DFT results

Calculations on Au₂Ag₄Cl₅Br in #156 with DFT (PBE) yield a lattice constant a of 4.385 Å, a lattice constant c of 20.21 Å, a density of 5.341 g/cm³ and a mean distance to the nearest neighbour of 2.591 Å.
Calculations on intermetallic Y₂Mg₃Ag₅ in #38 with DFT (PBEsol) yield a theoretical band gap of 0.00 eV.
Calculations on Cu₆SeS₅ in #8 with DFT (r2SCAN) yield a shortest distance from Se to its first shell of neighbours of 2.245 Å and a longest distance from Se to its first shell of neighbours of 2.371 Å.
Calculations on SiGe₅N₈ in #6 (under uniaxial strain of +1.5% in the [001] direction, other dimensions fixed) with DFT (PBEsol) (remark: doubtful) yield a hole mass (harmonic mean over directions) of 4.416 m_e.
Calculations on Sr2PbSnF8 in P4mm (on the lattice of Ba2PbSnF8) with PBE+D3(BJ) yield a mean distance to the nearest neighbour of 2.325 Å and a mean distance from the Sr site to its first shell of neighbours of 2.791 Å.
Calculations on SbVS4 in P-6m2 (spins ferromagnetic) with DFT (LDA) yield a theoretical band gap of 0.00 eV.
Calculations on CdZnSSe in #25 with Stillinger-Weber (force field) yield a shear modulus (Hill average) of 36.44 GPa, a Young's modulus (Hill average) of 92.92 GPa, a Poisson's ratio (Hill average) of 0.275, a longitudinal speed of sound in a polycrystal of 4.822 km/s, a transverse speed of sound in a polycrystal of 2.687 km/s and an elastic Debye temperature of 309.9 K.
With DFT (r2SCAN), we obtain for MgVAsO₆ in #8 (remark: doubtful) a hole mass (harmonic mean over directions) of 4.296 m_e.
With vdW-DF-C09, we obtain for zinc lead oxide (Zn₃Pb₅O₈) in #44 (remark: doubtful: it relaxed to a cell whose proportions differ from the given one's by over 8%) a mean electron mass of 0.44 electron masses.
Calculations on InAlAsSb in P3m1 with PBE+D3(BJ) yield a shear modulus (Hill average) of 26.77 GPa, a Young's modulus (Hill average) of 68.80 GPa, an elastic constant C11 of 92.68 GPa, an elastic constant C12 of 38.38 GPa, an elastic constant C13 of 26.54 GPa and an elastic constant C33 of 111.8 GPa.
With DFT (r2SCAN), we obtain for cobalt silicide (Co₂Si) in #194 (at p = 6 GPa) a density of states within about 0.2 eV of the Fermi level of 0.725 states/eV per atom.
Calculations on Na₆Cl₅I in #65 ((001)-plane biaxial strain: +0.5%) with DFT (PBEsol) yield a mean electron mass of 0.36 electron masses.